First-principles data

H2MnFeO4 in Pmc21, #26, -0.5% uniaxial strain along [010] by r2SCAN -> longest H–neighbour distance in the first coordination sphere 0.994 Å, average transverse strain 0.112 %
HfZr2S6 in Immm, #71 by MACE-MPA-0 (machine-learned potential) -> volume 20.4 Å3/atom
BiAlPAs in Pmm2, #25 by PBE (remark: without LO-TO splitting) -> highest-frequency Γ mode without LO–TO splitting 378 1/cm
Au3CuSn4 in Pmma, #51, +3% uniaxial strain along [001], other dimensions held by r2SCAN -> density of states within about 0.4 eV of the Fermi energy 0.354 states/eV per atom
perovskite cesium cadmium fluoride by PBEsol -> volume 17.7 Å3/atom
CdZn2O3 in Cmc21, #36, -2% biaxial strain in the (001) plane by PBE -> longest O–neighbour distance in the first coordination sphere 2.232 Å, out-of-plane strain ε⊥ for the (001) orientation 2.047 %
BePbSSe in P3m1, #156 by LDA -> computed band gap Eg 0.34 eV
titanium orthosilicate in Cmmm, #65 by PBE (remark: doubtful) -> lowest zone-centre optic mode frequency (negative when imaginary) 22.56 1/cm, average ε∞ 5.751, n_avg (long-wavelength limit, mean over directions) 2.398
C3Si in P3m1 by HSE06@PBE -> computed band gap Eg 2.10 eV
CsCl-type LaMg by PBE -> longitudinal sound velocity vl (polycrystalline) 3.794 km/s, shear sound speed (polycrystalline) 2.194 km/s, θD^el 230.6 K
Pb2SbTaO6 in Amm2, #38 by PBEsol -> formation energy -1.74 eV per atom
HfTiN2 in P-6m2 by PBE -> formation energy -1.64 eV per atom